Simulation summary

N12 run on Ta4Ag7PdCu4 intermetallic (I4mm) (remark: doubtful) finished: TaAg2Cu–TaPd2Cu mixing energy (P4/mmm endmembers as reference) = -0.378 meV atom⁻¹
N12 run on TaAgPdCu intermetallic (P4/nmm) (remark: doubtful) finished: TaAg2Cu–TaPd2Cu mixing energy (P4/mmm endmembers as reference) = 1.649 meV atom⁻¹